First-principles data

RhAl in Pm-3m, Pd on Al's site, rich limits set by the pure elements or spontaneous vacancies, ignoring other compounds / DFT-r2SCAN (remark: not checked against measurements; may not be converged with the cell's size) / Pd impurity formation energy in the Rh-rich limit, referenced to bulk Pd: -0.09 eV / Pd impurity formation energy in the Al-rich limit, referenced to bulk Pd: 1.70 eV
single interstitial Sr atom in a-Si$_2$N$_2$O, +1 charge state, Fermi level at the middle of the gap, averaged over supercells using the most stable site in each / DFT-r2SCAN (remark: not checked against measurements; a learned potential made the glass; charge or spin leaves the guest in some cells; the guest binds to a flaw of the glass in some cells) / solution energy relative to bulk Sr: -1.72 eV / solution energy relative to a free Sr atom: -3.55 eV
cubic ScAl in Pm$\bar{3}$m, W$_{\mathrm{Al}}$ center / RPBE on r²SCAN geometries (remark: not checked against measurements) / W impurity formation energy, referenced to bulk W and bulk Al: 0.55 eV
amorphous La2Si2O7, one Ar atom, at one cell's lowest site, centred 2.22 Å from the nearest atom of the undisturbed glass, closest contact Ar to O 2.84 Å / PBE0-D3(BJ) on r²SCAN+rVV10 geometries (remark: not checked against measurements; a learned potential made the glass; bonds of the glass change) / solution energy (relative to the free gas, negative if bound): 0.54 eV
hexagonal NbSi$_2$ in P6$_2$22, Ti$_{\mathrm{Nb}}$ center / RPBE on r²SCAN geometries (remark: not checked against measurements) / Ti impurity formation energy, referenced to bulk Ti and bulk Nb: -0.03 eV
hexagonal TaSi$_2$ in P6$_2$22, B bound to the Si vacancy, B coordinated by 7 Si and 5 Ta, vacancy formation energy included, B referenced to α-rhombohedral boron and removed Si to elemental Si / r²SCAN+rVV10 on rescaled r²SCAN geometries (remark: not checked against measurements) / energy of solution ΔE$_{sol}$ (ZPE not included): 1.44 eV
orthorhombic RhSi in Pnma, Ar bound to the Rh vacancy, Ar at Rh vacancy, 3 Rh and 5 Si neighbours, host Si displaced off lattice sites, vacancy formation included, Ar gas and elemental Rh references / PBEsol on rescaled r²SCAN geometries (remark: not checked against measurements) / energy of solution ΔE$_{sol}$ (ZPE not included): 8.30 eV / ZPE-corrected solution energy (ZPE from r2SCAN): 8.34 eV
tetragonal Ru$_2$Al$_3$ in I4/mmm, Na$_{\mathrm{Ru}}$ center / RPBE on r²SCAN geometries (remark: not checked against measurements) / Na impurity formation energy, referenced to bulk Na and bulk Ru: 3.42 eV
Ti2N in P42/mnm, La on Ti's site / optB86b-vdW on r²SCAN geometries (remark: not checked against measurements) / La impurity formation energy, referenced to bulk La and bulk Ti: 4.12 eV
cubic IrAl in Pm$\bar{3}$m, substitutional vanadium on the Ir site / optB86b-vdW on r²SCAN geometries (remark: not checked against measurements) / V impurity formation energy, referenced to bulk V and bulk Ir: 1.31 eV
single interstitial K atom in a-Hf$_{41}$Si$_{11}$N$_{48}$, seeded in the largest open-volume sites and relaxed, site-averaged / DFT-r2SCAN (remark: not checked against measurements; a learned potential made the glass) / solution energy relative to bulk K: 1.58 eV
cubic Mo$_3$Si in Pm$\bar{3}$n, In$_{\mathrm{Mo}}$ center / optB86b-vdW on r²SCAN geometries (remark: not checked against measurements) / In impurity formation energy, referenced to bulk In and bulk Mo: 3.28 eV
orthorhombic ZrSi$_2$ in Cmcm, Ga$_{\mathrm{Zr}}$ center / DFT-r2SCAN (remark: not checked against measurements) / Ga impurity formation energy, referenced to bulk Ga and bulk Zr: 4.57 eV
isolated Ni atom dissolved in borosilicate glass (B/Si = 4/15), -1 charge state, Fermi level at the middle of the gap, averaged over supercells using the most stable site in each / r²SCAN+rVV10 on r²SCAN geometries (remark: not checked against measurements; the glass is a bond-switching model) / solution energy relative to bulk Ni: 4.49 eV / solution energy relative to a free Ni atom: -0.36 eV
cubic Al in Fm$\bar{3}$m, one iodine atom captured by a single vacancy, relative to the vacancy-free host, I adjacent to 12 Al, HI as I source and H$_2$ as by-product / r²SCAN+rVV10 on rescaled r²SCAN geometries (remark: not checked against measurements) / energy of solution ΔE$_{sol}$ (ZPE not included): 3.08 eV / ZPE-corrected solution energy (ZPE from r2SCAN): 3.10 eV
cubic VC in Fm$\bar{3}$m, O$_{\mathrm{i}}$ center, lowest-energy site, O kicks out C and occupies its site, O coordinated by 6 V and 1 C, host C displaced off-lattice, O referenced to gas-phase O$_2$ / PBEsol on rescaled r²SCAN geometries (remark: not checked against measurements; run without spin, though r2SCAN would give the crystal moments) / energy of solution ΔE$_{sol}$ (ZPE not included): 0.22 eV / ZPE-corrected solution energy (ZPE from r2SCAN): 0.24 eV
amorphous Y2O3, one Ar atom, at one cell's lowest site, centred 2.04 Å from the nearest atom of the undisturbed glass, closest contact Ar to O 2.91 Å / r²SCAN on r²SCAN+rVV10 geometries (remark: not checked against measurements; a learned potential made the glass; bonds of the glass change) / solution energy (relative to the free gas, negative if bound): 0.67 eV
cubic Ag in Fm$\bar{3}$m, N$_{\mathrm{i}}$ center, N absorbed from N$_2$ gas into its preferred site, coordinated to 6 Ag / RPBE on rescaled r²SCAN geometries (remark: the same calculation in r2SCAN missed its lab check on heats of solution) / energy of solution ΔE$_{sol}$ (ZPE not included): 3.52 eV / ZPE-corrected solution energy (ZPE from r2SCAN): 3.51 eV
tetragonal MoSi$_2$ in I4/mmm, Re$_{\mathrm{Si}}$ center / DFT-r2SCAN (remark: not checked against measurements; may not be converged with the cell's size) / Re impurity formation energy, referenced to bulk Re and bulk Si: 4.08 eV
cubic NiSi$_2$ in Fm$\bar{3}$m, Sb$_{\mathrm{Si}}$ center, Δμ$_i$ ≤ 0 and vacancy E$_f$ ≥ 0 as the only bounds on the rich limits, no limits from other compounds / RPBE on r²SCAN geometries (remark: not checked against measurements) / Sb impurity formation energy in the Ni-rich limit, referenced to bulk Sb: 1.27 eV / Sb impurity formation energy in the Si-rich limit, referenced to bulk Sb: 1.74 eV
tetragonal NbAl$_3$ in I4/mmm, Mo$_{\mathrm{Al}}$ center, energetically preferred site among the inequivalent ones / DFT-r2SCAN (remark: not checked against measurements) / Mo impurity formation energy, referenced to bulk Mo and bulk Al: 2.10 eV
tetragonal Nb$_4$N$_3$ in I4/mmm, Mn$_{\mathrm{Nb}}$ center, most stable of the symmetry-inequivalent sites, chemical-potential limits from the pure elements or the onset of spontaneous vacancies, other compounds neglected / optB86b-vdW on r²SCAN geometries (remark: not checked against measurements) / Mn impurity formation energy in the Nb-rich limit, referenced to bulk Mn: 1.82 eV / Mn impurity formation energy in the N-rich limit, referenced to bulk Mn: -0.19 eV
trigonal Ni$_2$Al$_3$ in P$\bar{3}$m1, Ir$_{\mathrm{Al}}$ center, most stable of the symmetry-inequivalent sites, chemical-potential limits from the pure elements or the onset of spontaneous vacancies, other compounds neglected / optB86b-vdW on r²SCAN geometries (remark: not checked against measurements) / Ir impurity formation energy in the Ni-rich limit, referenced to bulk Ir: 0.26 eV / Ir impurity formation energy in the Al-rich limit, referenced to bulk Ir: 1.29 eV
amorphous Sc2O3, one triplet O2 molecule, at one cell's lowest site, centred 1.01 Å from the nearest atom of the undisturbed glass, closest contact O to Sc 2.21 Å / r²SCAN+rVV10 (remark: not checked against measurements; a learned potential made the glass; bonds of the glass change; the search can miss sites where the gas takes an electron or reacts; the gas is partly an ion, which semilocal DFT favours; some of the gas's spin passes to the glass) / solution energy (relative to the free gas, negative if bound): 1.32 eV / zero-point correction to the dissolution energy: 0.06 eV